We ran optB88-vdW//r2SCAN+rVV10 on the reaction Ru(EtCp)(dmpd) → C14H19Ru* + H* (by C-H scission; Ru(EtCp)(dmpd) = (2,4-dimethylpentadienyl)(ethylcyclopentadienyl)ruthenium) at a full inhibitor layer of pyridine (bound by pyridine → pyridine*; 2.5 per nm²) on bare Ru(0001) (1.57 nm² cell) (remark: not checked against measurements) and found that its ETS − E(separated reactants) is 1.28 eV, its activation energy from the adsorbed state is 2.27 eV, its ΔETS, inhibited minus uninhibited surface, each at its best site is 2.33 eV and its adsorbed-product state energy with respect to the isolated reactants is 0.72 eV.

We ran optB88-vdW//r2SCAN+rVV10 on the reaction N-H* + HfCl4 → N-HfCl3* + HCl at a full inhibitor layer of methanesulfonic acid (bound by MeSO3H + NH2* → CH3SO3* + NH3; 3.4 per nm²), less one molecule per cell, on amorphous Si3N4 with surface densities of 4.3 NH2 and 4.3 NH per nm² (1.16 nm² cell) (remark: not checked against measurements; an unconfirmed saddle; its edge-sharing tetrahedra may be unusually reactive; one patch of a glass that a learned potential made; the slab has a lower form) and found that its ETS − E(separated reactants) is 0.01 eV, its activation energy from the adsorbed state is 1.24 eV and its ΔETS, inhibited minus uninhibited surface, each at its best site is 1.23 eV.

We ran HSE06-D3(BJ)//r2SCAN+rVV10 on the reaction [C2H3O2]* + Mo(MeCp)(CO)2(NO) → [C2H3O2]Mo(MeCp)(CO)(NO)* + CO (Mo(MeCp)(CO)2(NO) = dicarbonyl(methylcyclopentadienyl)(nitrosyl)molybdenum) at a full inhibitor layer of acetic acid (bound by AcOH + OH* → C2H3O2* + H2O; 5.4 per nm²), less one molecule per cell, on amorphous Al2O3 with 7.2 OH/nm² (1.11 nm² cell) (remark: not checked against measurements; an unconfirmed saddle; one patch of a glass that a learned potential made; the reference layer relaxed to a lower form; the slab has a lower form) and found that its ETS − E(separated reactants) is 1.07 eV and its activation energy from the adsorbed state is 2.04 eV.

We ran rev-vdW-DF2//r2SCAN+rVV10 on the reaction [C4H9S]* + Hf(MeCp)2Me(OMe) → Me* + [C4H9S]Hf(MeCp)2(OMe) (Hf(MeCp)2Me(OMe) = methoxo(methyl)bis(methylcyclopentadienyl)hafnium) at a full inhibitor layer of butanethiol (bound by BuSH + OH* → C4H9S* + H2O; 3.3 per nm²) on amorphous HfO2 with 6.7 OH per nm² (1.19 nm² cell) (remark: not checked against measurements; one patch of a glass that a learned potential made) and found that its ETS − E(separated reactants) is 0.80 eV, its activation energy from the adsorbed state is 1.72 eV, its adsorbed-product state energy with respect to the isolated reactants is 0.42 eV and its reaction energy between isolated reactants and isolated products is 0.67 eV.

We ran HSE06-D3(BJ)//r2SCAN+rVV10 on the reaction O-H* + Hf(MeCp)2Me2 → O-Hf(MeCp)2Me* + CH4 (Hf(MeCp)2Me2 = dimethylbis(methylcyclopentadienyl)hafnium) at a full inhibitor layer of (dimethylamino)trimethylsilane (bound by SiMe3(NMe2) + H* → SiC3H9* + C2H7N; 2.8 per nm²), less one molecule per cell, on amorphous SiO2 with 4.1 OH/nm² (1.45 nm² cell) (remark: not checked against measurements; one patch of a glass that a learned potential made; the slab has a lower form) and found that its ETS − E(separated reactants) is 0.32 eV, its activation energy from the adsorbed state is 1.28 eV, its ΔETS, inhibited minus uninhibited surface, each at its best site is 0.91 eV, its adsorbed-product state energy with respect to the isolated reactants is -1.41 eV and its reaction energy between isolated reactants and isolated products is -1.94 eV.

When the reaction P-O + HCl → P-Cl + H-O of one molecule with one P-O bond in phosphosilicate glass with one P to eight Si (modelled as Si32P4O74) (at one 1.58 Å bond picked for a low product, with the attacked P bonded to 4 O, and the leaving O to 1 P and 1 Si at an angle of 143° to the bond) is calculated with PBE0-D3(BJ) on r2SCAN+rVV10 geometries (remark: barely checked against measurements; the glass is a bond-switching model; probably about 0.2 eV too low, to judge by coupled cluster on molecules), the barrier height ΔE‡ relative to the infinitely separated molecule and glass is 2.75 eV and the activation barrier ΔE‡ referenced to the molecule's most stable precursor state at the bond is 2.83 eV.

When the reaction MoO2Cl2 → MoO2Cl* + Cl* at a full inhibitor layer of hexafluoroacetylacetone (enol) (bound by Hhfac → C5HO2F6* + ½ H2; 2.8 per nm²) on bare TiN(100) (1.78 nm² cell) is calculated with r2SCAN+rVV10 (remark: not checked against measurements; an unconfirmed saddle), the ETS − E(separated reactants) is 0.19 eV and the ΔETS, inhibited minus uninhibited surface, each at its best site is 4.14 eV.

When the reaction MoCp2H2 → MoH(C5H5)2* + H* (MoCp2H2 = bis(cyclopentadienyl)dihydridomolybdenum) on bare (111) face of platinum (1.07 nm² cell) is calculated with optB88-vdW//r2SCAN+rVV10 (remark: r2SCAN+rVV10 missed its lab check on barriers; its electronic state is in doubt), the ETS − E(separated reactants) is -1.96 eV.

When the reaction [C2H5O]* + Hf(NMe2)4 → NMe2* + [C2H5O]Hf(NMe2)3 (Hf(NMe2)4 = tetrakis(dimethylamido)hafnium) at a full inhibitor layer of ethanol (bound by EtOH + OH* → C2H5O* + H2O; 3.4 per nm²), less one molecule per cell, on OH-terminated a-MoO3 (4.1 OH/nm²) as a model for molybdenum native oxide (1.46 nm² cell) is calculated with optB88-vdW//r2SCAN+rVV10 (remark: not checked against measurements; a higher saddle may lie on the way; from a constrained structure, not a true saddle; one patch of a glass that a learned potential made), the ETS − E(separated reactants) is -1.90 eV.

When the reaction Hf(NEtMe)4 → C12H31HfN4* + H* (by C-H scission; Hf(NEtMe)4 = tetrakis(ethylmethylamido)hafnium) at a full inhibitor layer of acetic acid (bound by AcOH → C2H3O2* + ½ H2; 6.7 per nm²) on bare (111) face of copper (1.48 nm² cell) is calculated with r2SCAN+rVV10 (remark: not checked against measurements; the inhibitors move aside, over an unknown barrier), the ETS − E(separated reactants) is 1.79 eV, the activation energy from the adsorbed state is 2.39 eV and the ΔETS, inhibited minus uninhibited surface, each at its best site is 3.12 eV.

When the reaction Si-O + H2O → Si-OH + H-O of one molecule with one Si-O bond in ZrSiO4 in the amorphous state (mean over 3 typical bonds) is calculated with r2SCAN+rVV10 (remark: barely checked against measurements; a learned potential made the glass; probably about 0.2 eV too low, to judge by coupled cluster on molecules; the search is unsure in glasses with a metal; at some sites the attacked bond doesn't fully break; at some sites a higher saddle may lie on the way; at some sites the H passes by way of another atom), the barrier height ΔE‡ relative to the infinitely separated molecule and glass is 1.09 eV.

We ran rev-vdW-DF2//r2SCAN+rVV10 on the reaction Ru(tmm)(CO)3 → Ru(tmm)(CO)2* + CO* (Ru(tmm)(CO)3 = tricarbonyl(trimethylenemethane)ruthenium) at a full inhibitor layer of bis(dimethylamino)dimethylsilane (bound by SiMe2(NMe2)2 → SiC6H17N2* + ½ H2; 2.0 per nm²), less one molecule per cell, on bare (110) face of molybdenum (1.54 nm² cell) (remark: not checked against measurements; an unconfirmed saddle; the inhibitors move aside, over an unknown barrier) and found that its ETS − E(separated reactants) is -4.46 eV, its activation energy from the adsorbed state is 0.37 eV and its ΔETS, inhibited minus uninhibited surface, each at its best site is 0.29 eV.

When the reaction MoOF4 → MoOF3* + F* on bare W(110) (1.13 nm² cell) is calculated with RPBE//r2SCAN+rVV10 (remark: r2SCAN+rVV10 missed its lab check on barriers; a lower path may exist; other bonds change too), the ETS − E(separated reactants) is -2.02 eV.

We ran rev-vdW-DF2//r2SCAN+rVV10 on the reaction [C4H9S]* + Ru(tmm)(CO)3 → [C4H9S]Ru(tmm)(CO)2* + CO (Ru(tmm)(CO)3 = tricarbonyl(trimethylenemethane)ruthenium) at a full inhibitor layer of butanethiol (bound by BuSH → C4H9S* + ½ H2; 6.1 per nm²) on bare Co(0001) (1.47 nm² cell) (remark: not checked against measurements; from a constrained structure, not a true saddle) and found that its ETS − E(separated reactants) is 7.64 eV and its activation energy from the adsorbed state is 7.87 eV.

When the reaction O-H* + MoO2Cl2 → O-MoO2Cl* + HCl at a full inhibitor layer of butanethiol (bound by BuSH + OH* → C4H9S* + H2O; 2.7 per nm²), less one molecule per cell, on amorphous TiO2 with 4.1 OH per nm² (1.46 nm² cell) is calculated with r2SCAN+rVV10 (remark: not checked against measurements; one patch of a glass that a learned potential made), the ETS − E(separated reactants) is -0.36 eV, the activation energy from the adsorbed state is 1.16 eV, the ΔETS, inhibited minus uninhibited surface, each at its best site is 0.51 eV, the adsorbed-product state energy with respect to the isolated reactants is -0.62 eV and the reaction energy between isolated reactants and isolated products is -0.36 eV.

We ran r2SCAN+rVV10 on the reaction O-H* + Ru(EtCp)2 → O-Ru(EtCp)* + EtCpH (Ru(EtCp)2 = bis(ethylcyclopentadienyl)ruthenium) at a full inhibitor layer of bis(dimethylamino)dimethylsilane (bound by SiMe2(NMe2)2 + H* → SiC4H12N* + C2H7N; 3.1 per nm²) on amorphous Ta2O5 with 4.7 OH/nm² (1.27 nm² cell) (remark: not checked against measurements; from a constrained structure, not a true saddle; one patch of a glass that a learned potential made; the slab has a lower form) and found that its ETS − E(separated reactants) is 5.66 eV, its activation energy from the adsorbed state is 6.30 eV and its ΔETS, inhibited minus uninhibited surface, each at its best site is 5.53 eV.